First-principles data

Task: estimate the LAK on r2SCAN geometries result for an O atom (of a hydroxyl; neighbours Zn at 1.96 Å (which has 4 O), In at 2.22 Å (5 O); H at 0.963 Å; 0.96 Å from the defect) at interstitial H (charge -1; as a hydroxyl; nearest metals Zn at 2.4 Å, In at 2.7 Å, Ga at 3.0 Å, Zn at 3.4 Å and Zn at 4.0 Å) in amorphous InGaZnO4 of low density (4.75 g/cm³) (remark: such values missed their lab check; a learned potential made the glass; metals trap two of the electrons, and in HSE06 such forms are almost never as stable as charge +1; includes a lasting rearrangement of the glass).
Answer: oxygen-17 quadrupolar coupling C_Q -7.51 MHz and quadrupolar asymmetry parameter ηQ 0.46